DFT results

| crystal | case | method | remark | ¹⁷O quadrupole coupling constant (C_Q) [MHz] |
|---|---|---|---|---|
| amorphous InGaZnO4 | O atom (bonded to 2 Ga and 1 Zn; 3.32 Å from the defect) at an O vacancy holding one H (charge -1; as H on metal; the missing O was bonded to 2 In and 1 Ga; nearest metals In at 1.9 Å, In at 2.5 Å, Ga at 3.1 Å, Ga at 3.7 Å and Ga at 3.8 Å) | LAK on r2SCAN geometries | such values missed their lab check; a learned potential made the glass; it may ionize in a larger cell; metals trap two of the electrons, and in HSE06 such forms are almost never as stable as charge +1; the sign means little, as η is near 1 | -4.72 |